Computed values

compound & symmetry & functional & result \\
\hline
CuGaF$_{6}$ & R$\bar{3}$ & r²SCAN & shortest Cu–F bond length 1.89 angstrom; shortest Ga–F bond length 1.89 angstrom \\
Ca$_{2}$La$_{2}$Zn$_{3}$ & R$\bar{3}$m & r²SCAN & shortest La–Zn bond length 3.14 angstrom; shortest Ca–Zn bond length 3.19 angstrom \\
PmSmY2N4 & P2/m & r²SCAN & shortest Y–N bond length 2.47 angstrom; shortest Pm–N bond length 2.52 angstrom; shortest Sm–N bond length 2.52 angstrom \\
PdAg$_{2}$ & I4/mmm & r²SCAN & shortest Pd–Ag bond length 2.81 angstrom \\
TlIn2UCl8 & P2/m & r²SCAN+rVV10 & shortest U–Cl bond length 2.51 angstrom; shortest In–Cl bond length 2.80 angstrom; shortest Tl–Cl bond length 3.19 angstrom \\
CsLiThSe$_{3}$ & Cmcm & r²SCAN+rVV10 & shortest Li–Se bond length 2.54 angstrom; shortest Th–Se bond length 2.91 angstrom; shortest Cs–Se bond length 3.63 angstrom \\
CuAgZn$_{2}$ & P4/mmm & r²SCAN & shortest Cu–Zn bond length 2.52 angstrom; shortest Ag–Zn bond length 2.75 angstrom \\
CeCr(PO$_{4}$)$_{2}$ & P$\bar{3}$ & r²SCAN+U & shortest P–O bond length 1.53 angstrom; shortest Cr–O bond length 1.96 angstrom; shortest Ce–O bond length 2.63 angstrom \\